Calculated properties

With DFT-HSE06, we obtain for the Sr2Mg6Zn3(10-10) surface (P-62m) (22.1 Å thick layer) a work function of 3.2 eV.